DFT results

Crystal	Space group	System	Theory	Remark	Result
Pt3Bi2S2	I213, no. 199	structure optimized with r2SCAN	HSE06 + Boltzmann transport with a constant mean free path	the same calculation in r2SCAN missed its lab check	ordinary weak-field Hall coefficient at 295 K (negative if electron-like) 1.29 ×10⁻¹⁰ m³/C
bare Si(100) slab with p(2×2) dimer buckling	-	N atom (in C2H6N; bonded to 2 C, and to Si of the surface) of reacted SiH(NMe2)3 (split into C4H13N2Si (on Si) and C2H6N (on Si)), adsorbate coverage of 0.85 per nm²	r2SCAN ΔSCF on r2SCAN+rVV10 geometries	not checked against measurements; other products may be lower	core-level N 1s binding-energy shift (relative to N bonded to 2 C and Si in gaseous SiH(NMe2)3) -0.38 eV; initial-state part of the N 1s shift (relative to N bonded to 2 C and Si in gaseous SiH(NMe2)3) 1.58 eV; final-state (screening) part of the N 1s shift (relative to N bonded to 2 C and Si in gaseous SiH(NMe2)3) -1.96 eV
otherwise H-covered GaN(0001)	-	reaction NH3(g) + CH3* → NH2* + CH4(g) (exchange with a surface group; the molecule's H atom bonds to the surface group's C atom, and the rest of the molecule stays on the surface) at a surface In atom next to Ga, H on three top atoms in four, a neighbouring Ga bears H, 1.05 nm² cell	HSE06-D3(BJ)//r2SCAN+rVV10	not checked against measurements	adsorption energy before reaction (negative if bound) -1.91 eV; reaction energy (from the separated reactants to the separated products) -0.82 eV; reaction energy (from the separated reactants to the adsorbed products, before desorption) -1.17 eV; desorption energy of the gaseous product 0.35 eV
gaseous trimethylamine (NMe3)	-	N atom (bonded to 3 C), molecule in isolation	PBEsol ΔSCF on r2SCAN+rVV10 geometries	-	core-level N 1s binding energy (from the vacuum level, calibrated to one measured line) 404.91 eV; core-level N 1s binding-energy shift (relative to N bonded to 3 H in gaseous NH3) -0.61 eV
bare ruthenium(0001)	-	tricarbonyl(1,3-cyclohexadiene)ruthenium adsorbed on a full inhibitor layer of (dimethylamino)trimethylsilane (bound by SiMe3(NMe2) → SiC5H14N* + ½ H2; 1.9 per nm²), lateral cell area: 1.57 nm²	r2SCAN+rVV10	not checked against measurements; it binds more strongly between the inhibitors	molecular adsorption energy (negative if bound) -0.51 eV
clean C54-TiSi2(001) slab	-	surface Ti atom (bonded to 2 H and 8 Si, and to C of the adsorbate; level with the adsorbate-free surface's top heavy atom) beside intact adsorbed Pt(MeCp)Me3, adsorbate coverage of 0.64 per nm²	r2SCAN+rVV10	the thin slab distorts; the surface is metastable, as it has a lower form; partly dissociated, with a bond stretched by over 18%; at best metastable, as a reacted form is lower	shortest bond length Ti-H 2.11 Å; longest bond length Ti-H 2.13 Å; shortest bond length Ti-Si 2.54 Å; longest bond length Ti-Si 2.95 Å; bond length Ti-C (to the adsorbate) 2.23 Å
amorphous Si3N4 with 4.3×10¹⁴ cm⁻² NH2 and 4.3×10¹⁴ cm⁻² NH	-	reaction N-H* + Ru(EtCp)(dmpd) → N-Ru(EtCp)* + Hdmpd (Ru(EtCp)(dmpd) = (2,4-dimethylpentadienyl)(ethylcyclopentadienyl)ruthenium) at a full inhibitor layer of acetic acid (bound by AcOH + NH2* → C2H3O2* + NH3; 4.3 per nm²), lateral cell area: 1.16 nm²	r2SCAN+rVV10	not checked against measurements; from a constrained structure, not a true saddle; its edge-sharing tetrahedra may be unusually reactive; one patch of a glass that a learned potential made; the slab has a lower form	transition-state energy (relative to the separated reactants) 1.97 eV; activation barrier (from the adsorbed state) 2.93 eV; shift of the transition-state energy by the inhibitor (inhibited less uninhibited surface, each at its best site) 1.66 eV
amorphous In-Ga-Zn oxide (In:Ga:Zn = 1:3:6)	-	O atom (bonded to 1 Ga and 3 Zn; 3.53 Å from the defect) at an O vacancy holding two H (charge +2; as one H on metal and a hydroxyl; the missing O was bonded to 1 Ga and 3 Zn; nearest metals Ga at 1.7 Å, Zn at 2.0 Å, Zn at 2.1 Å, Zn at 2.4 Å and Ga at 3.3 Å)	LAK on r2SCAN geometries	such values missed their lab check; a learned potential made the glass; includes a lasting rearrangement of the glass	quadrupole coupling C_Q of ¹⁷O 1.95 MHz
Ti-doped In2O3 (Ia-3, 6.25% of In sites substituted, 1.9×10²¹ cm⁻³)	-	neutral dopant in a periodic supercell, site coordinated by 6 O, undoped r2SCAN lattice parameters, site symmetry 2, without SOC	LAK on r2SCAN geometries	the same calculation in HSE06 missed its lab check; another form is close in energy, and other methods may prefer it; the mass is rough, as the band is strongly mixed	optical effective mass of the electrons 0.644 m_e; unscreened plasma energy 2.02 eV
4H-SiC:P (P63mc, 1.56% of Si sites, [P] = 7.6×10²⁰ cm⁻³)	-	uncharged dopants in a regular array, each on a quasi-cubic site next to 4 carbon atoms, r2SCAN lattice as before doping, 3m symmetry at the dopant, SOC ignored	HSE06 on r2SCAN geometries	this method missed its lab check; another form is close in energy, and other methods may prefer it	Fermi level above the valence band edge 3.372 eV; optical effective mass of the electrons 0.428 m_e; unscreened plasma energy 1.56 eV
ZrO2 + 3.12 at.% Ba (cation basis), orthorhombic Pbca, antipolar, with 1.56% of O sites empty to balance the dopant charge	-	fully relaxed Zr31BaO63 supercell, one special quasi-random structure	r2SCAN+rVV10	-	volume per cation site 34.02 Å³
bare Ru(0001) as against amorphous SiO2 with 4.1 × 10¹⁴ OH/cm²	-	initial uptake of tricarbonyl(trimethylenemethane)ruthenium after the inhibitor butylphosphonic acid (100 Pa; a full layer wherever it stays), p_precursor = 10 Pa	transition-state theory on optB88-vdW//r2SCAN+rVV10 (no better than guessing on published processes)	r2SCAN+rVV10 missed its lab check on sticking probabilities; first steps on ideal surfaces, not a film's selectivity; one patch of a glass that a learned potential made; the reference surface relaxed to a lower form; the slab has a lower form; this approach missed its lab check on selectivity; uptake on Ru(0001) is rough; uptake on SiO2 may be too high	log10 of the uptake rate on Ru(0001) over that on SiO2 (150 °C) -47.8; log10 of the uptake rate on Ru(0001) over that on SiO2 (250 °C) -38.6
bare, unpassivated (110) RuAl	-	Ru atom (bonded to 6 C, and to 2 Al and 2 Ru of the surface) of intact adsorbed (2,4-dimethylpentadienyl)(ethylcyclopentadienyl)ruthenium, adsorbate coverage of 1.00 per nm²	RPBE ΔSCF on r2SCAN+rVV10 geometries	its lab check passed, but had no case like this; partly dissociated, with a bond stretched by over 18%; its calibration, in a metal, may not carry over; less sure for a transition metal in a compound	core-level Ru 3d5/2 binding energy (from the Fermi level, calibrated to one measured line) 279.57 eV
gas-phase reaction Ga(NH2) → Ga + NH2	-	-	r2SCAN-D4//PBE0-D3(BJ)	not checked against measurements	bond dissociation enthalpy at 298 K 349.2 kJ/mol
gaseous SiF2(NEtMe)⁻	-	singlet, anion of: (ethylmethylamido)difluorosilicon	ωB97X-D3(BJ)	-	Si-F distance (center to ligand) 1.691 Å; Si-N distance 1.788 Å; F-Si-F angle 94 degrees; smallest F-Si-N angle 98 degrees; largest F-Si-N angle 99 degrees
reaction Ni(tmeda)Cl2* → Ni(tmeda)Cl* + Cl* on Ni-terminated δ-Ni2Si(100) (axes b < a < c)	-	tmeda: tetramethylethylenediamine	harmonic transition-state theory on RPBE//rev-vdW-DF2	may be bound too weakly, as this method favours another spin	log10 of the forward rate constant in s⁻¹ (200 °C) 10.9; log10 of the forward rate constant in s⁻¹ (300 °C) 11.3; log10 of the forward rate constant in s⁻¹ (400 °C) 11.7; log10 of the backward rate constant in s⁻¹ (300 °C, per site at unit coverages) 2.5; log10 of the reaction probability per collision from the gas (300 °C) -0.1